According to r2SCAN, the (102) face of tetragonal InCu2BS4 (No. 82) has a surface energy per unit area of 0.48 J/m².
At the r2SCAN level, the (111) face of monoclinic terbium pyrogermanate (No. 12) shows a surface energy per unit area of 1.23 J/m².
According to r2SCAN+rVV10, the (111) surface of PtTlBi (F-43m) has a surface energy per unit area of 0.61 J/m².
According to r2SCAN, the (100) face of cubic Sn3AgTe4 (No. 221) has a surface energy per unit area of 0.22 J/m².
According to r2SCAN+rVV10, the (100) surface of Sr2BiAlS5 (Pnma) has a surface energy per unit area of 0.47 J/m².
According to r2SCAN, the (021) face of orthorhombic lithium bismuthate (No. 56) (remark: may be polar) has a surface energy per unit area of 1.07 J/m².
According to r2SCAN, the (110) face of cubic GaNiGe (No. 216) (nonmagnetic calculation) has a surface energy per unit area of 1.23 J/m².
At the r2SCAN+rVV10 level, the (0001) surface of NaBi12AlTe21 (P3) shows a surface energy per unit area of 0.14 J/m².